| Compound | System | Theory | Remark | Result |
|---|---|---|---|---|
| H2 adsorbed on Al-terminated RuAl(100) precovered with 5.6 Cl per nm² | 1.07 nm² cell | r2SCAN+rVV10//rev-vdW-DF2 | the same calculation in rev-vdW-DF2 missed its lab check on clean surfaces; the search may have missed a lower arrangement of the layer | chemisorption or physisorption energy (negative if bound) -0.28 eV; change in E_ads with respect to the pristine surface (positive = less strongly bound) -0.23 eV |
| Mo(CO)6 adsorbed on bare hexagonal La2O3(0001) | coverage 0.83 per nm², intact | ωB97M-V//r2SCAN+rVV10 | not checked against measurements; a bond of the surface opens | E_slab+ads − E_slab − E_ads,free -0.94 eV |
| Mo((CH3)3CN)2(N(CH3)2)2 adsorbed on Si-terminated Mo3Si(110) | - | RPBE//rev-vdW-DF2 | the same calculation in rev-vdW-DF2 missed its lab check | chemisorption or physisorption energy (negative if bound) 0.46 eV |
| atomic Cl adsorbed on IrSi(011) (indexed with b < a < c, Si termination) pre-dosed to 4.4 PF3 per nm² | 1.57 nm² cell | rev-vdW-DF2 | this method missed its lab check on clean surfaces | chemisorption or physisorption energy (negative if bound) -3.37 eV; change in E_ads with respect to the pristine surface (positive = less strongly bound) 0.28 eV |
| TiCl4 adsorbed on Cl-precovered (10.0 nm⁻²) Al-terminated Al3Ti(110) | 1.4 nm² cell | RPBE//rev-vdW-DF2 | the same calculation in rev-vdW-DF2 missed its lab check on clean surfaces; the surface itself rearranges; an adsorbed state may be short-lived; the layer has a lower arrangement that the search missed; may include a further rebuilding of the surface | chemisorption or physisorption energy (negative if bound) 0.23 eV |
| H2 adsorbed on Al/Sc-terminated Al3Sc(111) precovered with 4.3 N(CH3)2 per nm² | 1.16 nm² cell | RPBE//rev-vdW-DF2 | the same calculation in rev-vdW-DF2 missed its lab check on clean surfaces | chemisorption or physisorption energy (negative if bound) -0.08 eV |
| MoCl5 adsorbed at aminated monoclinic HfO2(001) (bridging NH2: 3.8 nm⁻², bridging OH: 3.8 nm⁻²) | coverage 0.95 per nm², intact | HSE06-D3//r2SCAN+rVV10 | not checked against measurements; partly dissociated, with a bond stretched by over 18%; the surface is metastable, as it has a lower form | E_slab+ads − E_slab − E_ads,free -2.19 eV |
| RuCp2 adsorbed on bare IrO2(110) | coverage 0.83 per nm², intact | vdW-DF2 | the same calculation in r2SCAN+rVV10 missed its lab check; partly dissociated, with a bond stretched by over 18%; distant slab atoms move, so it may depend on the cell's size; the thin slab distorts | E_slab+ads − E_slab − E_ads,free -1.98 eV |
| F-precovered Mo(110) (10.7 F per nm²) with adsorbed MoO2F2 | 1.12 nm² cell | r2SCAN+rVV10//rev-vdW-DF2 | the same calculation in rev-vdW-DF2 missed its lab check on clean surfaces; the layer rearranges into a higher form than its reference, and a lower one may exist; the layer has a lower arrangement that the search missed | chemisorption or physisorption energy (negative if bound) -3.63 eV |
| adsorbed CH3NH2 on the Al/Cu-terminated (001) facet of the η2 phase of CuAl (lattice parameters a > c > b) | - | optB88-vdW//rev-vdW-DF2 | the same calculation in rev-vdW-DF2 missed its lab check | chemisorption or physisorption energy (negative if bound) -1.38 eV; formation energy w.r.t. CH4(g) + NH3(g) + H2(g) -0.36 eV |
| Sn(NMe2)4 adsorbed on fluorinated anatase TiO2(101), with 5.2 terminal F and 5.2 bridging F per nm² | coverage 0.86 per nm², intact | HSE06-D3//r2SCAN+rVV10 | not checked against measurements; the program warned about an electronic state; the gap nearly closes, so it's sensitive to the cell and method; at best metastable, as a reacted form is lower in r2SCAN+rVV10 | E_slab+ads − E_slab − E_ads,free -0.95 eV |
| N2 adsorbed on Ru(0001) precovered with 5.9 CH3 per nm² | 1.02 nm² cell | optB88-vdW//rev-vdW-DF2 | the same calculation in rev-vdW-DF2 missed its lab check on clean surfaces | chemisorption or physisorption energy (negative if bound) -0.98 eV; change in E_ads with respect to the pristine surface (positive = less strongly bound) -0.25 eV |
| SiH2Cl2 on unpassivated GaP(110) | coverage 0.80 per nm², intact | RPBE-D3//r2SCAN+rVV10 | the same calculation in r2SCAN+rVV10 missed its lab check; at best metastable, as a reacted form is lower in r2SCAN+rVV10 | E_slab+ads − E_slab − E_ads,free -0.41 eV |
| NO adsorbate on a clean wurtzite ZnO(10-10) slab | coverage 0.75 per nm², intact | r2SCAN+rVV10 | not checked against measurements | E_slab+ads − E_slab − E_ads,free -0.60 eV |
| CH3CH2CH3 on Co/Si-terminated CoSi2(110) | - | rev-vdW-DF2 | this method missed its lab check | chemisorption or physisorption energy (negative if bound) -0.38 eV; formation energy relative to CH4(g) and H2(g) 0.95 eV |
| ZrCp(NMe2)3 adsorbed on hydroxylated monoclinic ZrO2(-111), with 4.5 bridging OH per nm² | coverage 0.75 per nm², intact | HSE06-D3//r2SCAN+rVV10 | not checked against measurements; partly dissociated, with a bond stretched by over 18%; a bond of the surface opens | E_slab+ads − E_slab − E_ads,free -2.20 eV |
| Si2Cl6 adsorbed on Si-terminated C54 TiSi2(111) with 8.8 × 10¹⁴ atoms/cm² of predeposited Si | 1.36 nm² cell | RPBE//rev-vdW-DF2 | the same calculation in rev-vdW-DF2 missed its lab check on clean surfaces | chemisorption or physisorption energy (negative if bound) 0.46 eV; change in E_ads with respect to the pristine surface (positive = less strongly bound) 0.08 eV |
| Al(CH3)I2 at Al-terminated ZrAl3(110) (D0₂₃ phase) | - | r2SCAN+rVV10//rev-vdW-DF2 | the same calculation in rev-vdW-DF2 missed its lab check; some starts fell apart, so it may be short-lived | chemisorption or physisorption energy (negative if bound) -2.08 eV; E_form using solid Al and CH4, HI and H2 gases as references -3.41 eV |
| N2H4 adsorbate on Ir(211) predosed with 1.6 hfac per square nanometre | 1.82 nm² cell, hfac: hexafluoroacetylacetonate | optB88-vdW//rev-vdW-DF2 | the same calculation in rev-vdW-DF2 missed its lab check on clean surfaces | chemisorption or physisorption energy (negative if bound) -2.69 eV |
| HCl adsorbed on Cl-precovered (5.2 nm⁻²) Si-terminated TaSi2(10-12) | 1.53 nm² cell | RPBE//rev-vdW-DF2 | the same calculation in rev-vdW-DF2 missed its lab check on clean surfaces | chemisorption or physisorption energy (negative if bound) -0.01 eV; change in E_ads with respect to the pristine surface (positive = less strongly bound) -0.03 eV |
| OH adsorbed on hydroxylated α-Al2O3(1-102), with 4.1 terminal OH and 4.1 bridging OH per nm² | coverage 0.82 per nm², intact | r2SCAN+rVV10 | not checked against measurements; a bond of the surface opens | E_slab+ads − E_slab − E_ads,free -2.03 eV |
| SiH3(NMe2) adsorbed on bare zinc-blende ZnS(110) | coverage 0.82 per nm², intact | HSE06-D3//r2SCAN+rVV10 | the same calculation in r2SCAN+rVV10 missed its lab check | E_slab+ads − E_slab − E_ads,free -1.07 eV |
| Ti(NMe2)4 adsorbed on bare β-Si3N4(0001) | coverage 0.67 per nm², intact | r2SCAN+rVV10 | not checked against measurements; the surface is metastable, as it has a lower form; at best metastable, as a reacted form is lower in r2SCAN+rVV10 | E_slab+ads − E_slab − E_ads,free -5.85 eV |
| MoF6 adsorbed on bare TiN(111), ending in Ti | coverage 1.08 per nm², intact | r2SCAN+rVV10 | this method missed its lab check; the slab's magnetism is unchecked; the slab's magnetism is probably much exaggerated; at best metastable, as a reacted form is lower in r2SCAN+rVV10 | E_slab+ads − E_slab − E_ads,free -4.54 eV |
| Rh(hfac)(CO)2 adsorbed on Rh(111) precovered with 7.6 O per nm² | 1.57 nm² cell, hfac: hexafluoroacetylacetonate | RPBE//rev-vdW-DF2 | the same calculation in rev-vdW-DF2 missed its lab check on clean surfaces; the layer rearranges into a higher form than its reference, and a lower one may exist; the layer has a lower arrangement that the search missed; the search may have missed a lower arrangement of the layer | chemisorption or physisorption energy (negative if bound) 0.38 eV; change in E_ads with respect to the pristine surface (positive = less strongly bound) 0.78 eV |
| CH4 adsorbed on α-quartz SiO2(10-10) with 7.6 vicinal silanols per nm² | coverage 0.76 per nm², intact | rev-vdW-DF2//r2SCAN+rVV10 | the same calculation in r2SCAN+rVV10 missed its lab check | E_slab+ads − E_slab − E_ads,free -0.11 eV |
| Pt(MeCp)Me3 adsorbed on θ-TaN(0001), with a full layer of NH in the places of the next N | coverage 1.12 per nm², intact | rev-vdW-DF2 | not checked against measurements; an idealized termination | E_slab+ads − E_slab − E_ads,free -0.62 eV |
| Al(N(CH3)2)3 adsorbed on Al/Ni-terminated NiAl(110) precovered with 21.9 Ni per nm² | 1.64 nm² cell | r2SCAN+rVV10//rev-vdW-DF2 | the same calculation in rev-vdW-DF2 missed its lab check on clean surfaces; may include the slab's own magnetism; the program warned about an electronic state | chemisorption or physisorption energy (negative if bound) -4.25 eV; change in E_ads with respect to the pristine surface (positive = less strongly bound) -1.50 eV |
| SiCl4 adsorbed on Ni/Si-terminated NiSi(111) precovered with 1.9 Me-amd per nm² | 1.54 nm² cell, Me-amd: N,N'-dimethylacetamidinate | rev-vdW-DF2 | this method missed its lab check on clean surfaces; the search may have missed a lower arrangement of the layer | chemisorption or physisorption energy (negative if bound) -0.53 eV |
| Al(CH3)3(ads) on (Al,Rh)-terminated RhAl(110) with CH3(ads) already present at 7.9 nm⁻² | 1.01 nm² cell | RPBE//rev-vdW-DF2 | the same calculation in rev-vdW-DF2 missed its lab check on clean surfaces; an adsorbed state may be short-lived | chemisorption or physisorption energy (negative if bound) 0.17 eV |
| CO/F-covered AlN(0001), 3 F per 4 top Al | coverage 1.00 per nm², intact | rev-vdW-DF2//r2SCAN+rVV10 | not checked against measurements; the slab has an unscreened polarization field; a bond of the surface opens | E_slab+ads − E_slab − E_ads,free -0.96 eV |
| CH3 on Si-terminated tetragonal WSi2(112) in the presence of preadsorbed fluorine (16.9 × 10¹⁴ atoms/cm²) | 1.24 nm² cell | r2SCAN+rVV10//rev-vdW-DF2 | the same calculation in rev-vdW-DF2 missed its lab check on clean surfaces; the surface itself rearranges; the layer has a lower arrangement that the search missed; may include a further rebuilding of the surface | chemisorption or physisorption energy (negative if bound) -2.11 eV |